DFT results

We ran rVV10 on WV3S8 in P-6m2 and found that its net moment is 0.22 μB per atom. When Ba2RuInO6 in Fm-3m (+1.5% equibiaxial strain in (111), other strain components zero) is calculated with B1WC (remark: not the ground state), the net moment is 0.30 μB per atom. When CoGa in P213 is calculated with DFT (r2SCAN), the net moment is 0.48 μB per atom. When Cr2Pt4NiPd in I4/mmm is calculated with DFT-PBEsol, the net moment is 0.60 μB per atom. We ran DFT-PBEsol on CaMnSi2O6 in R-3 and found that its net moment is 0.50 μB per atom. When LuTi2Co3 in P4/mmm is calculated with DFT-PBEsol, the net moment is 0.04 μB per atom. When TiV2Sn in Ama2 (on the lattice of TiNb2Sn) is calculated with DFT (r2SCAN) (remark: doubtful), the net moment is 0.62 μB per atom. When HfCuNiAl in F-43m (fixed HfPdNiAl cell) is calculated with TPSS, the net moment is 0.00 μB per atom. When Mn2CoAl in F-43m ((110) biaxial strain, ε = +3%) is calculated with DFT-PBEsol (remark: doubtful), the net moment is 0.50 μB per atom. In the lab, unstrained Mn2CoAl (inverse Heusler, F-43m) shows a saturation moment per atom of 0.5 μB. When MnGa4 in Im-3m is calculated with PBEsol+SOC, the net moment is 0.00 μB per atom. We ran LDA+SOC on CoMo3 in Immm and found that its net moment is 0.27 μB per atom. When MnAlF5 in Immm ((100) biaxial strain, ε = +1.6%) is calculated with r2SCAN+rVV10, the net moment is 0.71 μB per atom. We ran DFT (r2SCAN) on CuCo2Ni2 in C2/m and found that its net moment is 0.98 μB per atom. When MnPd2PtO6 in Cmmm is calculated with TASK, the net moment is 0.48 μB per atom. When Zr6Ga2FeN3 in C2/m is calculated with DFT (r2SCAN), the net moment is 0.15 μB per atom. We ran optB88-vdW on Tl2VF6 in Fm-3m (-0.8% uniaxial strain along [111]) and found that its net moment is 0.11 μB per atom. We ran DFT-PBEsol on Ni2SnPbO6 in R3 and found that its net moment is 0.40 μB per atom. When Cs2RuClBr5 in I4mm is calculated with vdW-DF2, the net moment is 0.22 μB per atom. We ran r2SCAN+SOC on Co2CuAl in Fm-3m (fixed Rh2CuAl cell) and found that its net moment is 0.64 μB per atom. When KFeI4 in P-4 is calculated with hybrid DFT (HSE06), the net moment is 0.00 μB per atom. We ran DFT (r2SCAN) on MgMnP in P4/nmm and found that its net moment is 0.81 μB per atom. We ran hybrid DFT (HSE06) on TiAg3 in P63/mmc ((0001) biaxial strain, ε = +2%) and found that its net moment is 0.52 μB per atom. When Cu2CoSnS4 in I-42m is calculated with DFT (r2SCAN) (remark: not the ground state), the net moment is 0.38 μB per atom. We ran WC on MoCo5 in P-62m and found that its net moment is 0.67 μB per atom.